DFT results

Compound	Space group	Case	Theory	Remark	Surface energy σ [J/m^2]
Zr4Mn3Fe3Si2	P-6m2	(10-11) surface	r2SCAN	-	2.15
gamma-CuTi(101) surface	-	-	r2SCAN	-	2.30
Sn6CrGe6Te13(11-20) surface	No. 146	-	r2SCAN	perhaps lowered by a distortion	0.27
PbSi3C4(311) surface	No. 215	-	r2SCAN	may be polar	1.86
lithium gallium aluminum telluride (Li2GaAlTe4)	No. 82	(101)-oriented surface	r2SCAN+rVV10	-	0.46
Cs6TaO4	C2221	(010) surface	r2SCAN+rVV10	perhaps lowered by a distortion	0.14
intermetallic LiAuAl(111) surface	No. 216	-	r2SCAN	-	0.68
AlGa5Sb5As(10-11) surface	No. 156	-	r2SCAN+rVV10	-	0.78
intermetallic Ta2Re(112) surface	No. 139	-	r2SCAN	-	3.41
Cr2GeO6(211) surface	No. 136	-	r2SCAN	-	1.23
Sn4ZnPt5Pd4Sc5(0001) surface	No. 160	-	r2SCAN	-	1.24
ScTiO3	Pnma	(210) surface	r2SCAN	-	1.56
Sc2CO(11-20) surface	No. 187	-	r2SCAN	-	1.33
indium telluride (InTe)	No. 160	(01-18)-oriented surface	r2SCAN+rVV10	may be polar	0.44
TiNbGaGe3	C2	(11-1) surface	r2SCAN	-	1.47
intermetallic Ti2Ir3Al(0001) surface	No. 164	-	r2SCAN	-	1.67
SnCd30Se16S16(100) surface	No. 8	-	r2SCAN+rVV10	may be polar	0.56
scandium hafnium titanium nitride (ScHf8TiN12)	No. 8	(001)-oriented surface	r2SCAN	-	1.69
hexagonal InNi2(10-11) surface	-	NSP calculation	r2SCAN	-	1.24
K15Ga7Al8O28NH2F3(01-1) surface	No. 1	-	r2SCAN	-	0.86
intermetallic Sc3WRu4(101) surface	No. 123	-	r2SCAN	-	2.63
Cu2NS4	Pca21	(010) surface	r2SCAN+rVV10	-	0.07
MgGa2SiAs4	I-42m	(110) surface	r2SCAN	-	0.72
intermetallic Y2Pd(210) surface	No. 62	-	PBEsol	-	1.17